Computed values

GaN, Ni_i; DD-RSH-CAM; shortest Ni–N bond length, q = +2 2.05 Å; shortest Ni–N bond length, q = +1 2.04 Å
YAl3N4 (Cm), Ni_Al, an ordered alloy, on the 2a site with 4 N neighbours at a mean 1.96 Å; HSE06 hybrid DFT; shortest Ni–N bond length, q = +4 1.92 Å; displacement of Ni from the lattice site in charge state +4 1.16 Å; shortest Ni–N bond length, q = +3 1.75 Å; displacement of Ni from the lattice site in charge state +3 0.53 Å; shortest Ni–N bond length, q = 0 1.93 Å; displacement of Ni from the lattice site in charge state 0 0.02 Å